Calculated properties

Task: estimate the r²SCAN result for β-Ga2O3 (C2/m) with Ti on 8.33% of the Ga sites (3.2×10²¹ cm⁻³) (periodic array of neutral dopants, site beside 6 O, at the undoped r2SCAN lattice, no spin-orbit coupling) (remark: not checked against measurements; one dopant per cell can't show mixed charge states; dopant states pin the Fermi level, so the carrier count is an estimate).
Answer: number of free electrons per dopant 0.03

Task: estimate the harmonic transition-state theory on RPBE//rev-vdW-DF2 result for the reaction Mo(H2O)(NH2)* → Mo(NH2)* + H2O* on Mo/N-terminated β-Mo2N(001) (remark: the saddle is mainly another motion than the bond's breaking).
Answer: log10 of the forward rate constant in s⁻¹ (200 °C) 5.3, log10 of the forward rate constant in s⁻¹ (300 °C) 6.7, log10 of the forward rate constant in s⁻¹ (400 °C) 7.7 and log10 of the backward rate constant in s⁻¹ (300 °C, per site at unit coverages) 9.6

Q: What does PBEsol give for the open step along [11-2] on the (111) surface of Ir [Fm-3m] (unreconstructed, one layer high, from the vicinal (354) surface with terraces 10.8 Å wide, for the Ir atom with 6 neighbours within 3.25 Å)?
A: The outward displacement from the bulk site (normal to the vicinal surface) is -0.16 Å, the mean change in its bond lengths from the bulk is -3.3 % and the centre of its occupied d states (relative to the Fermi level) is -2.77 eV.

Task: estimate the DD-PBE0 on HSE06 geometries result for the B_Si-V_N associate in β-Si3N4 (q = +1, S = 1/2, 3-fold coordinated N site with a mean Si–N distance of 1.73 Å, approximate Cs symmetry) (remark: this charge is never the stable one).
Answer: net spin on all the B atoms 0.02 electrons, net spin on all the N atoms 0.34 electrons and net spin on all the Si atoms 0.64 electrons

Task: estimate the HSE06 ΔSCF on r²SCAN+rVV10 geometries result for a surface O atom (bonded to 2 Al, and to Ru of the adsorbate; accepting an H bond from O; 0.1 Å below the adsorbate-free surface's top heavy atom) beside the adsorbed product of the step O-H* + Ru(EtCp)2 → O-Ru(EtCp)* + EtCpH on surface-hydroxylated (0001) α-Al2O3 (areal density of bridging OH = 15.3 nm⁻²) (adsorbed at a surface density of 0.73 × 10¹⁴ per cm²) (remark: its lab check passed, but had no case like this; the product may have lower forms).
Answer: core-level O 1s binding energy (from the vacuum level of the adsorbate-free surface, calibrated to one measured line) 532.82 eV and core-level O 1s binding-energy shift (relative to the substrate's own line) -1.33 eV

Task: estimate the detailed balance with unit sticking on optB88-vdW//rev-vdW-DF2 result for Co(Me-amd)2 adsorbed on Al/Co-terminated CoAl(110) (Me-amd: N,N'-dimethylacetamidinate) (remark: the same calculation in rev-vdW-DF2 missed its lab check on binding energies).
Answer: log10 of the desorption rate constant in s⁻¹ (200 °C) -13.0, log10 of the desorption rate constant in s⁻¹ (300 °C) -6.4 and log10 of the desorption rate constant in s⁻¹ (400 °C) -1.9

Q: What does rev-vdW-DF2//r²SCAN+rVV10 give for the reaction O-H* + HfCp(NMe2)3 → O-Hf(C5H5)(NMe2)2* + HNMe2 (HfCp(NMe2)3 = (cyclopentadienyl)tris(dimethylamido)hafnium) at a full inhibitor layer of hexafluoroacetylacetone (enol) (bound by Hhfac + OH* → C5HO2F6* + H2O; 2.5 per nm²), less one molecule per cell, on amorphous HfO2 surface bearing 6.7 OH groups per nm² (1.19 nm² surface unit cell) (remark: not checked against measurements; one patch of a glass that a learned potential made; the reference layer relaxed to a lower form)?
A: The reaction energy (from the separated reactants to the adsorbed products) is -0.71 eV and the reaction energy (from the separated reactants to the separated products) is -0.08 eV.

Q: What does G0W0 from r²SCAN + r²SCAN relaxation energies give for interstitial H in HfSiO4 [I41/amd] (remark: a lower state may be missing; the host's gap may be too narrow; not converged with the cell's size; not checked against measurements)?
A: The transition level above valence band (+1/-1) is 5.18 eV.

Task: estimate the scalar-relativistic MP2 result for an isolated neutral Fe–Mo atom pair (lowest unrestricted SCF solution located) (remark: less sure, as one determinant describes the pair poorly; unlike r2SCAN's).
Answer: net number of unpaired spins (1.1 Å apart) 2, net number of unpaired spins (1.5 Å apart) 0.00 and net number of unpaired spins (1.6 Å apart) 0.00

Q: What does harmonic transition-state theory on optB88-vdW//rev-vdW-DF2 give for the reaction NH* → H* + N* on N/Ti-terminated TiN(100) (remark: the same calculation in rev-vdW-DF2 missed its lab check on barriers)?
A: The log10 of the forward rate constant in s⁻¹ (200 °C) is -12.9, the log10 of the forward rate constant in s⁻¹ (300 °C) is -8.5, the log10 of the forward rate constant in s⁻¹ (400 °C) is -5.4 and the log10 of the backward rate constant in s⁻¹ (300 °C, per site at unit coverages) is 4.7.

Task: estimate the PBEsol result for a rutile-type TiO2–ZrO2 superlattice with (110) interfaces (layers alternately 2 and 1 cation planes thick, stress-free, space group P-1, a ≤ b in the ideal rutile setting, mechanically clamped single-domain response at 0 K) (remark: the same calculation in r2SCAN+rVV10 missed its lab check; the rutile cell can't hold a distortion that may lower it; undoped rutile TiO2 comes out much too soft).
Answer: lowest principal static permittivity 26.0, middle principal static permittivity 79.9 and highest principal static permittivity 116

Q: What does PBE0-D3(BJ) give for gaseous BH2I?
A: The B-H distance (centre to ligand) is 1.187 Å, the B-I distance (centre to ligand) is 2.100 Å, the intrinsic atomic orbital charge on the central B is -0.18 e and the Bader charge on the central B is 1.59 e.

Task: estimate the r²SCAN result for an O vacancy with added H and F near the interface of amorphous HfO2 on amorphous InGa3Zn2O8 (0.2 Å into the amorphous HfO2 from interface 1) (remark: one site in one model; shallow levels aren't counted).
Answer: stable charge across the gap of amorphous InGa3Zn2O8 2 e

Q: What does r²SCAN-D4//ωB97X-D3(BJ) give for the gas-phase ion-pair formation e⁻ + MnCp(NH2) → MnCp⁺ + NH2⁻ + e⁻ (remark: not checked against measurements)?
A: The thermochemical threshold energy at 0 K is 9.42 eV.

Task: estimate the r²SCAN result for Ga on Hf's site in HfZrO4 [Cmmm] (remark: this charge state isn't settled).
Answer: Bader charge of the Ga atom (defect charge +2) 2.02 e, Bader charge of the Ga atom (defect charge -1) 2.02 e, Bader charge of the Ga atom (defect charge -2) 1.87 e and Bader charge of the Ga atom (defect charge -3) 1.04 e

Q: What does B3LYP-D4/C-PCM with no outer waters give for aqueous [In(C2O4)3]³⁻ (distorted octahedral, singlet, ligand bound by 6 carboxyl O; ligand, in any protonation state: oxalate)?
A: The highest harmonic wavenumber is 1689 cm-1.

Q: What does rev-vdW-DF2 give for gamma-VH2 [Fm-3m] (remark: not checked against measurements)?
A: The energy of formation is -0.22 eV/atom.

Q: What does LAK on r²SCAN geometries give for an O atom (bonded to 2 In and 1 Ga; 2.73 Å from the defect) at an O vacancy (charge 0; the missing O was bonded to 3 In and 1 Ga; nearest metals In at 2.1 Å, In at 2.1 Å, Ga at 2.2 Å, In at 2.4 Å and In at 2.6 Å) in amorphous multicomponent oxide with In, Ga and Zn cations in a mole ratio of 3:1:1 (remark: such values missed their lab check; a learned potential made the glass; it may ionize in a larger cell; the sign means little, as η is near 1)?
A: The quadrupole coupling C_Q of ¹⁷O is -3.75 MHz.

Q: What does harmonic transition-state theory on optB88-vdW//rev-vdW-DF2 give for SiH2I* → SiHI* + H* on Co/Si-terminated CoSi(100) (remark: the same calculation in rev-vdW-DF2 missed its lab check on barriers)?
A: The log10 of the forward rate constant in s⁻¹ (200 °C) is 11.0, the log10 of the forward rate constant in s⁻¹ (300 °C) is 11.4 and the log10 of the forward rate constant in s⁻¹ (400 °C) is 11.7.

Q: What does r²SCAN+rVV10 give for the etch step (*Si)2(*SiH)Si(OH) + H2O(g) + NH3(g) → (*Si)(*SiH)Si(OH)2 + *SiH + NH3(g) (H2O breaking the Si-Si back bond, with NH3 as the proton's relay) on Si(100)-(2×1), with one H on each dimer atom (1.18 nm² cell) (remark: its k-points omit Γ, so the gap may be too wide; the saddle covers only a later part of the step)?
A: The computed gap of the thin slab with its surface states (at the transition state) is 1.50 eV.

Q: What does r²SCAN+rVV10//rev-vdW-DF2 give for the (111) surface of TiSi [Pnma] (outer planes as cut: Si/Ti/Si/Si at depths of 0.0/0.1/0.8/1.1 Å, axes: 6.5 × 3.6 × 5.0 Å) (remark: not checked against measurements)?
A: The surface energy (at mid-range chemical potentials) is 2.53 J/m2.

Task: estimate the PBE0-D3(BJ) on r²SCAN+rVV10 geometries result for one Ne atom in a-SiO2 (normal density, bond-switching model) (most stable location in one simulation box, center-to-nearest-atom distance in undisturbed glass: 3.09 Å, shortest contact: Ne···O 3.09 Å) (remark: not checked against measurements; the glass is a bond-switching model).
Answer: solution energy (from the free gas, negative if bound) -0.09 eV

Task: estimate the r²SCAN+rVV10//rev-vdW-DF2 result for the reaction MoOBr* → MoO* + Br* on Mo(110) (remark: the same calculation in rev-vdW-DF2 missed its lab check).
Answer: activation barrier from the adsorbed reactant 0.30 eV

Task: estimate the RPBE//rev-vdW-DF2 result for the reaction 11/3 CoAl(s) + Co(CO)3(NO)(g) → 4/3 Al2O3(s) + AlN(s) + 14/3 Co(s) + 3 C(s) (remark: this method missed its lab check, putting depositions too far uphill).
Answer: electronic reaction energy -11.39 eV, reaction free energy with each gas at 1 bar (200 °C) -9.62 eV, reaction free energy with each gas at 1 bar (300 °C) -9.27 eV and reaction free energy with each gas at 1 bar (400 °C) -8.91 eV